Simulation summary

| formula | symmetry | system | theory | remark | result |
|---|---|---|---|---|---|
| anatase (titanium dioxide) | - | Ge_{Ti}, in its lowest form at each charge | HSE06 | the supercell may bias an open shell's anisotropy; not checked against measurements | P_min (q = +1, E_F at VBM), lowest principal value of the elastic dipole tensor P_ij (P > 0 for expansion) -3.0 eV; intermediate principal value of the elastic dipole tensor (positive = expansive) for charge state +1, Fermi level at the VBM -0.2 eV; most positive principal value of the elastic dipole tensor for charge state +1, Fermi level pinned at the VBM (positive for an expansive defect) 0.5 eV |
| alpha-quartz silica | - | (P_{Si} + C_{O}) complex, charge +1, spin 1, about C1 symmetry, nucleus: P with 3 O at 1.53 Å and 1 C at 1.71 Å, part of the defect, 1.71 Å from the atom with the most spin | r²SCAN on HSE06 geometries | the isotropic part lacks core polarization | isotropic hfcc a(³¹P) -74.0 MHz; ³¹P dipolar HFC A_dip (A∥ = A_iso + 2A_dip) -5.53 MHz |
| zinc blende Al0.75Sc0.25N with Y on 12.5% of the cation sites | - | stress-free, one quasi-random Al30Sc12Y6N48 cell | r²SCAN+rVV10 | not checked against measurements | energy difference from the wurtzite phase, E − E_wurtzite 123.2 meV per formula unit |
| K_Pb at the 90° head-to-tail (101) DW in tetragonal PbTiO3 | - | charge -1, defect at (0, 0, 0) of the non-polar parent's cell, one defect per 89 Å² of wall | r²SCAN on r²SCAN+rVV10 geometries | not checked against measurements; the periodic cell distorts the wall's potential step; uncorrected for its images' field, which can attract the wall | defect binding energy at the domain wall, where positive values favor binding 0.084 eV; abs(E_domain 1 − E_domain 2) of the defect 0.001 eV |
| ScAl7N8 | Cm | interstitial C, an ordered alloy, with the pure elements as reservoirs | HSE06 | a lower state may be missing; not checked against measurements | formation energy ΔE_f with the Fermi level at the center of the bandgap 5.30 eV; favoured charge state with the Fermi energy at the middle of the band gap 1 e; formation energy at the VBM for charge state +4 -2.15 eV; formation energy at the VBM for charge state +3 -1.07 eV; formation energy at the VBM for charge state +2 0.31 eV; formation energy at the VBM for charge state +1 2.61 eV |
| Si-doped tetragonal ZrO2 (P42/nmc) with 6.25% of the cation sites substituted | - | clamped to the polar phase's (001) plane at +2% biaxial strain, in its own lowest orientation, one quasi-random Zr30Si2O64 cell | r²SCAN+rVV10 | this method missed its lab check; the tetragonal cell is distorted, and is tetragonal only on average | ΔE relative to the m-phase film 18.4 meV per formula unit |
| clean Co(0001) surface | - | band of the wag of CH2 bonded to C and S (mixed with the rock of CH3 bonded to C; one mode per cell) at the reacting site after the step EtSH → SEt* + H* (EtSH dissociates at a bond to H), 0.8 nm² cell | r²SCAN+rVV10 | the product may have lower forms | proportion of the band due to the named motion 74 % |
| gas-phase reaction [Pb(OH)2]2 → 2 Pb(OH)2 | - | - | a collision-limit estimate on ωB97M-V//PBE0-D3(BJ) | not checked against measurements | maximum possible log10 k∞ at 200 °C, k∞ in s⁻¹ 0.2; maximum possible log10 k∞ at 300 °C, k∞ in s⁻¹ 3.4; maximum possible log10 k∞ at 400 °C, k∞ in s⁻¹ 5.7 |